Calculated properties

We ran B2GP-PLYP-D3(BJ)//ωB97X-D3(BJ) on gaseous SnMe3(O2CH) (name: (formato)trimethyltin) (remark: not checked against measurements) and found that its vertical ionization energy is 9.85 eV, its AIE is 8.56 eV, its EA (adiabatic, to the rearranged anion) is 0.03 eV and its E(neutral) − E(anion) at the rearranged anion geometry is 1.95 eV.
When an O atom (of a hydroxyl; neighbours Zn at 1.95 Å (which has 4 O), Zn at 2.24 Å (5 O), In at 2.25 Å (6 O); H at 0.967 Å; 0.97 Å from the defect) at interstitial H (charge -1; as a hydroxyl; nearest metals Zn at 2.4 Å, Zn at 2.4 Å, In at 2.5 Å, Ga at 2.6 Å and In at 2.6 Å) in amorphous InGaZnO4 generated with a cooling rate of 270 K/ps is calculated with r²SCAN (remark: such values missed their lab check; a learned potential made the glass; metals trap two of the electrons, and in HSE06 such forms are almost never as stable as charge +1), the oxygen-17 quadrupolar coupling C_Q is -6.27 MHz and the asymmetry parameter of the nuclear quadrupole interaction is 0.29.
When the reaction Si(nBu)(OH)3 → Si(nBu)(OH)2* + OH* (Si(nBu)(OH)3 = butyltrihydroxysilane) on bare Mo(110) slab (1.12 nm² cell, gas at 10 Pa) is calculated with transition-state theory on r2SCAN+rVV10 (remark: this method missed its lab check on sticking probabilities; the product can fall back, so it assumes a further step that takes 1 s), the log10 of the net rate per site in s⁻¹ at 150 °C, ignoring competing reactions is 4.3, the log10 of the net rate per site in s⁻¹ at 250 °C, ignoring competing reactions is 4.3, the log10 of the net rate per site in s⁻¹ at 350 °C, ignoring competing reactions is 4.2 and the log10 of the net rate per site in s⁻¹ at 450 °C, ignoring competing reactions is 2.2.
We ran r²SCAN on Al3Sc in Pm-3m (L12 structure, in tension along [111], other stresses relaxed) and found that its lateral strain ε_lat parallel to [1-10] at 1% axial extension is -0.1 %, its lateral strain ε_lat parallel to [1-10] at 2.5% axial extension is -0.4 %, its lateral strain ε_lat parallel to [1-10] at 5% axial extension is -0.7 %, its lateral strain ε_lat parallel to [1-10] at 7.5% axial extension is -0.9 %, its lateral strain ε_lat parallel to [1-10] at 10% axial extension is -1.1 % and its lateral strain ε_lat parallel to [1-10] at 12.5% axial extension is -1.2 %.
When a chromium interstitial in diamond cubic elemental silicon (net spin 5 μB at charge +1 and 4 μB at charge 0) is calculated with r²SCAN (remark: such barriers missed their lab check, and real ones can be far lower), the ΔEb for e⁻ capture (Marcus), initial charge state +1 is 0.00 eV.
We ran RPBE//rev-vdW-DF2 on the reaction SiHCl2* → SiHCl* + Cl* on Si-terminated MnP-type RhSi(011) (axes b < a < c) (remark: not checked against measurements) and found that its ΔEr (each adsorbed species calculated separately) is -0.35 eV.
When the reaction Mo(MeCp)(CO)2(NO) → Mo(MeCp)(CO)(NO)* + CO (Mo(MeCp)(CO)2(NO) = dicarbonyl(methylcyclopentadienyl)(nitrosyl)molybdenum) on hydroxylated m-ZrO2(-111) with 4.5 bridging OH/nm² (1.33 nm² cell, gas at 10 Pa) is calculated with transition-state theory on optB88-vdW//r2SCAN+rVV10 (remark: r2SCAN+rVV10 missed its lab check on sticking probabilities; a lower path may exist), the log10 of the net rate per site in s⁻¹ at 150 °C, ignoring competing reactions is -1.3, the log10 of the net rate per site in s⁻¹ at 250 °C, ignoring competing reactions is -1.5, the log10 of the net rate per site in s⁻¹ at 350 °C, ignoring competing reactions is -1.6 and the log10 of the net rate per site in s⁻¹ at 450 °C, ignoring competing reactions is -1.6.
We ran LC-ωPBE-D3(BJ)/SMD//B3LYP-D4 on the aqueous cleavage of the Ga-O bond of Ga(OH)2(H2O)-OSn(OH)3 (a cluster model of an oxide of In, Ga, Zn or Sn, such as IGZO or ITO) by H2O2 (keeping its O-O bond) (3 further explicit waters, etchant at 1 mol/L, a path on which the metal first binds the new group) (remark: this method missed its lab check; includes the metal's uptake of water; the metal may hold too few waters; forms with a further bridge, which can be much lower, were left out) and found that its ΔGRC relative to isolated reactants (T = 25 °C) is -48.6 kJ mol⁻¹, its ΔG‡(TS1) vs. separated reactants (Ga–O formation + H transfer, 25 °C) is -9.5 kJ mol⁻¹, its ΔG of the intermediate vs. separated reactants (bond intact, new ligand other than H2O on the metal, 25 °C) is -53.5 kJ mol⁻¹, its Gibbs free energy change ΔG on going from the separated reactants to the second TS (Ga–O scission) at 25 °C is 6.8 kJ mol⁻¹ and its relative Gibbs energy of the post-reaction complex (25 °C, separated reactants as zero) is -21.5 kJ mol⁻¹.